First-principles data

| Crystal | Space group | System | Functional | Remark | Result |
|---|---|---|---|---|---|
| clean α-Al$_2$O$_3$(0001) slab | - | C atom (bonded to 3 H and C) of intact adsorbed HNEtMe, surface coverage 0.73 nm⁻² | HSE06 ΔSCF on r2SCAN+rVV10 geometries | - | core-level C 1s binding energy (from the vacuum level of the adsorbate-free surface, calibrated to one measured line) 290.35 eV |
| ligand-exchange reaction SiH$_3$N(CH$_3$)$_2$(g) + In(CH$_3$)$_3$(g) → SiH$_2$(CH$_3$)(N(CH$_3$)$_2$)(g) + InH(CH$_3$)$_2$(g) | - | - | PW6B95-D3(BJ)//ωB97X-D3(BJ) | not checked against measurements | reaction enthalpy at 298 K -26.3 kJ/mol |
| CH$_3$C(CH$_2$)(CH$_3$)NH$_2$* → CH$_3$C(CH)(CH$_3$)NH$_2$* + H* on Co(0001) | - | - | rev-vdW-DF2 | - | C-H distance in the transition state (breaking bond) 1.61 Å; magnitude of the transition state's imaginary frequency (rigid slab) 876 cm-1; net Bader charge on the adsorbate in the transition state -0.37 e; zero-point correction to the forward barrier -0.14 eV |
| bare Nb(110) substrate | - | ordered monolayer of the carboxylic acid C13H26O2 (R-COOH → RCOO* + ½ H2, R = dodecyl), coverage 5.21 molecules nm⁻², 2 per surface cell | rev-vdW-DF2 | not checked against measurements; a carboxylate has bent over, and binds through its carbon too | reaction energy per molecule (from the uncoated surface and the gas, negative if favourable) -3.86 eV; reaction energy per area (from the uncoated surface and the gas, negative if favourable) -20.1 eV/nm² |
| amorphous HfO2 between W(110) electrodes with 6.2 more O per nm² | - | Hf atom (bonded to 7 O at 2.04 to 2.50 Å; bonded to the added O; 3.2 Å into the amorphous HfO2 from the electrode's outer plane) at interstitial O (1.4 Å outside the electrode's outer plane) in a stack | r2SCAN ΔSCF | atoms' shifts narrowly missed their lab check; one small model of the interface; the stack has a lower, rebuilt form; without the defect, a final state screened by an electron from the metal, up to 1 eV under the poorly screened one; a final state screened by an electron from the metal, up to 1 eV under the poorly screened one; the frozen core made Hf's shifts 21% too large in test molecules | core-level Hf 4f binding-energy shift (relative to the same atom without the defect) 0.31 eV |
| GaF$_3$(01$\bar{1}$2) (6-fold coordinated site) | - | reaction Ga* + 3 F* + 2 Ga(NMe2)3(g) → Ga vacancy + 3 GaF(NMe2)2(g) at a top Ga atom (originally bonded to 6 F), 2.01 nm² surface cell | rev-vdW-DF2//r2SCAN+rVV10 | r2SCAN+rVV10 missed its lab check on which materials etch | overall reaction energy per atom removed 2.92 eV |
| a Ge dangling bond (backed by two Ge and one Si) near the interface of SiO2 on relaxed Si0.25Ge0.75(001) | - | 0.5 Å into the Si0.25Ge0.75 from interface 2, total charge 0, reaction: Ge• + HF → Ge-F + H | DFT (r2SCAN) | one path at one site in one model; the released atom ends up bonded, not free; not checked against measurements | forward barrier 1.21 eV; reverse barrier 1.39 eV; reaction energy (final less initial state) -0.18 eV |
| amorphous In-Ga-O with In:Ga = 1:2 | - | O atom (bonded to 1 In and 3 Ga; 3.82 Å from the defect) at interstitial H (charge +1; as a hydroxyl; nearest metals Ga at 2.4 Å, In at 2.6 Å, Ga at 3.1 Å, Ga at 3.2 Å and In at 3.2 Å) | DFT (r2SCAN) | such values missed their lab check; a learned potential made the glass; includes a lasting rearrangement of the glass | quadrupole coupling C_Q of ¹⁷O 2.06 MHz; field-gradient asymmetry η 0.54 |
| amorphous SiO$_2$ with 4.1 OH/nm² | - | band of the Si-O stretch of OH bonded to Si (one mode per cell) at the reacting site after the step O-H* + SiMe3Cl → O-SiMe2Cl* + CH4, cell area 1.5 nm² | DFT-PBEsol | not checked against measurements; one small patch, and a learned potential made the glass; the product may have lower forms; less sure, as it couples to atoms that were held; rough, from few k-points | infrared intensity (per cell, summed over both in-plane directions) 310 km/mol |
| amorphous In$_2$O$_3$ | - | In atom (bonded to 5 O; 2.33 Å from the defect) at an O vacancy with one H 3.3 Å away (charge -1; as H on metal; the missing O was bonded to 3 In; the metals nearest to the vacant site are In at 1.4 Å, In at 1.9 Å, In at 2.3 Å, In at 3.1 Å and In at 3.8 Å) | HSE06 on r2SCAN geometries | such values missed their lab check, which had only other elements; a learned potential made the glass; metals trap two of the electrons, and in HSE06 such forms are almost never as stable as charge +1 | quadrupole coupling C_Q of ¹¹⁵In -242 MHz |
| HfZrO4 | Pc | N on O's site next to W on Hf's site, polar orthorhombic phase, Hf and Zr in alternate (001) planes, charge -1, spin 1, on the O site with 2 Hf and 2 Zr at a mean 2.19 Å, about C1 symmetry, nucleus: N with 1 W at 2.05 Å, 2 Zr at 2.09 to 2.18 Å and 1 Hf at 2.19 Å, part of the defect, 2.05 Å from the atom with the most spin | r2SCAN on HSE06 geometries | in a test radical the isotropic part was over 25% off the all-electron value | isotropic ¹⁴N hyperfine coupling a 0.24 MHz; axial ¹⁴N hyperfine coupling b (A∥ = a + 2b) -0.96 MHz |
| reaction in water with HF and ZrF$_3$(OSi(OH)$_3$) as reactants and Si(OH)$_4$ and ZrF$_4$ as products | - | solutes in molecular (undissociated) form, 1 M in pure water, implicit solvation only | ωB97M-V/SMD//B3LYP-D4 | checked against only a few measurements; the continuum hydrates HF too weakly | Gibbs energy of reaction at 25 °C -38.8 kJ/mol; electronic energy of reaction -25.9 kJ/mol |
| Al$_2$AsSb | No. 115 | Ru$_{\mathrm{i}}$ center, ordered alloy, elemental reference states for all atomic chemical potentials | rev-vdW-DF2 with HSE06 band edges | a lower state may be missing; not checked against measurements | formation energy with Fermi level in mid gap 1.86 eV; most stable charge with Fermi level in mid gap 1 e |
| clean (0001) surface of ruthenium | - | one impact of a neutral 25 eV Ar atom, normal incidence, aimed 0.1 Å from the topmost Ru atom, impact parameters 0.10 Å to top-layer Ru and 1.48 Å to Ru lying 2.0 Å below the top, slab temperature 0 K, depth measured from the topmost host atom (negative above it) | r2SCAN molecular dynamics | one trajectory, not a mean | kinetic energy of the slab (at 583.9 fs) 4.28 eV |
| amorphous Ga$_2$O$_3$ | - | O atom (bonded to 3 Ga; 2.46 Å from the defect) at an O vacancy holding one H (charge -1; as H on metal; the missing O was bonded to 3 Ga; nearest metals Ga at 1.4 Å, Ga at 1.7 Å, Ga at 2.1 Å, Ga at 3.1 Å and Ga at 3.5 Å) | DFT (r2SCAN) | such values missed their lab check; a learned potential made the glass; metals trap two of the electrons | quadrupole coupling C_Q of ¹⁷O 4.80 MHz; field-gradient asymmetry η 0.28 |
| hydroxylated (0001) slab of hexagonal La$_2$O$_3$ (OH coverage: 10.0 nm⁻²) | - | surface O atom (bonded to 2 La, and to Si of the adsorbate; accepting an H bond from O; level with the adsorbate-free surface's top heavy atom) beside the adsorbed product of the step O-H* + SiH3(NiPr2) → O-SiH3* + HNiPr2, surface coverage 0.83 nm⁻² | PBEsol ΔSCF on r2SCAN+rVV10 geometries | its lab check passed, but had no case like this; one of several forms of this termination; the surface is metastable, as it has a lower form; the substrate's O line converged slowly; the product may have lower forms; a little less sure, as it converged slowly | core-level O 1s binding-energy shift (relative to the substrate's own line) 1.94 eV |